First-principles data

Within ωB97M-V/C-PCM//B3LYP-D4, the aqueous-phase reaction of F⁻ with SiH₂(SiH₃)-SiH₃ (Si cluster model) that breaks the Si-Si bond (no explicit water beyond the model, etchant concentration 1 mol·L⁻¹, associative mechanism) (remark: this method missed its lab check; rough, as its top isn't a saddle; with so few waters the barrier may be far off) is found to have a ΔG‡ at 25 °C (maximum rise in G from the reactants or any prior minimum) of 52.2 kJ/mol and a log10 of the per-bond transition state theory rate in s⁻¹ at 25 °C in 1 M etchant of 3.7. the aqueous-phase reaction of HF₂⁻/NH₄⁺ with the low-k OSG model cluster Si(OSiH₃)(CH₃)₂–OSiH₃ that breaks the Si–O bond (3 more waters included explicitly, 1 mol dm⁻³ etchant with its components already associated, proceeds associatively, not by the lowest path found) was studied in LC-ωPBE-D3(BJ)/SMD//B3LYP-D4 (remark: this method missed its lab check), where its ΔG‡ at 25 °C (maximum rise in G from the reactants or any prior minimum) equals 85.5 kJ/mol. Within ωB97M-V/SMD//B3LYP-D4, the aqueous In(OH)₂(H₂O)-AsH₂ + HF reaction (In–As cleavage, InAs cluster model) (explicit solvation by 4 extra H2O, etchant conc. 1 M, alternate mechanism to the lowest found, via initial addition of the new ligand to the metal) (remark: this method missed its lab check; the metal has fewer neighbors than in many solids, so may react far more easily than its film; the metal may hold too few waters; ωB97M-V's barriers on metals are below measured ones) is found to have a ΔG‡ at 25 °C (maximum rise in G from the reactants or any prior minimum) of 100.5 kJ/mol. Within LC-ωPBE-D3(BJ)/SMD//B3LYP-D4, the aqueous cleavage of the Si-O bond of Si(OSiH3)F2-OSiH3 (a cluster model of SiO2) by water (6 further explicit waters, in pure water, an alternative to the lowest path found, associative path) (remark: this method missed its lab check) is found to have a ΔG‡ at 25 °C (maximum rise in G from the reactants or any prior minimum) of 46.2 kJ/mol. Si–N bond cleavage in Si(CH₃)₃-NHSiH₃ (a cluster model of SiCN) by aqueous F⁻ in the presence of NH₄⁺ (3 extra explicit H2O, [preassociated etchant] = 1 M, associative mechanism) was studied in r²SCAN-D4/SMD//B3LYP-D4 (remark: this method missed its lab check; ωB97M-V's Si-N barriers are far below those from measured etch rates), where its ΔG‡ at 25 °C (maximum rise in G from the reactants or any prior minimum) equals 74.5 kJ/mol and its log10 of the per-bond transition state theory rate in s⁻¹ at 25 °C with 1 M preformed etchant complex equals -0.3. the aqueous cleavage of the Si-H bond of SiF3-H by water (helped by H3PO4) (3 further explicit waters, etchant at 1 mol/L, associative path) was studied in PBE0-D3(BJ)/SMD//B3LYP-D4 (remark: this method missed its lab check), where its ΔG‡ at 25 °C (maximum rise in G from the reactants or any prior minimum) equals 63.9 kJ/mol and its log10 of the per-bond transition state theory rate in s⁻¹ at 25 °C in 1 M etchant equals 1.6. oxidation of Si(SiH₃)F₂-H at its Si-H bond by H₂O₂ with added HF in aqueous solution (cluster model of Si) (extra explicit H2O: 3, etchant: 1 M and preassociated, oxidation: multistep) was studied in PBE0-D3(BJ)/SMD//B3LYP-D4 (remark: this method missed its lab check), where its ΔG‡ at 25 °C (maximum rise in G from the reactants or any prior minimum) equals 70.2 kJ/mol and its log10 of the per-bond transition state theory rate in s⁻¹ at 25 °C with 1 M preformed etchant complex equals 0.5. Within r²SCAN-D4/SMD//B3LYP-D4, hydrolysis of the Ge–Si bond in the SiGe cluster model GeH₂(SiH₃)-SiH₃ by H2O in aqueous solution (direct path (no adduct), 1 extra explicit water, pure water) (remark: this method missed its lab check; ωB97M-V's barriers for Ge and SiGe are far above those from measured etch rates) is found to have a ΔG‡ at 25 °C (maximum rise in G from the reactants or any prior minimum) of 201.2 kJ/mol and a per-bond log10 TST rate (rate in s⁻¹) in water alone at T = 25 °C of -22.5.